With r2SCAN meta-GGA, we obtain for Y2ScAl [P4mm, No. 99] a formation energy of -0.20 eV per atom.
With r2SCAN+rVV10, we obtain for Ba5Bi2P [C2/c] a formation energy of -1.13 eV per atom.
With r2SCAN meta-GGA, we obtain for Ti9GaAl2 [P4/mmm, No. 123] a formation energy of -0.29 eV per atom.
With r2SCAN meta-GGA, we obtain for Mn2Pd2PtAu2 [C2/m, No. 12] a formation energy of -0.41 eV per atom.
With r2SCAN+rVV10, we obtain for Ca6AuSb2 [P-62m] a formation energy of -0.90 eV per atom.
Calculations on C16H24Cl2N2O4 [P-1, No. 2] with r2SCAN+rVV10 yield a formation energy of -0.30 eV per atom.
Calculations on Sc4RhPd2Ga [R-3m, No. 166] with r2SCAN meta-GGA yield a formation energy of -0.88 eV per atom.
Calculations on Tb2Al3Si2 [C2/m] with r2SCAN meta-GGA yield a formation energy of -0.59 eV per atom.
With r2SCAN meta-GGA, we obtain for PdPtCuGa [F-43m, No. 216] a formation energy of -0.50 eV per atom.
Calculations on CrPSe [P2_13, No. 198] with r2SCAN meta-GGA yield a formation energy of -0.55 eV per atom.
With r2SCAN meta-GGA, we obtain for HfTaMnFe [P4mm, No. 99] a formation energy of -0.09 eV per atom.
With r2SCAN meta-GGA, we obtain for Sc6C3Se2 [C2/m, No. 12] a formation energy of -1.18 eV per atom.
Calculations on La6NiGa2 [P-62m, No. 189] with r2SCAN meta-GGA yield a formation energy of -0.36 eV per atom.
Calculations on ScPt5 [C2/m, No. 12] with r2SCAN meta-GGA yield a formation energy of -0.71 eV per atom.
With r2SCAN+rVV10, we obtain for La6OsCl10 [P-1] a formation energy of -2.31 eV per atom.
Calculations on CsPbTaO4 [P2_1/m, No. 11] with r2SCAN+rVV10 yield a formation energy of -2.31 eV per atom.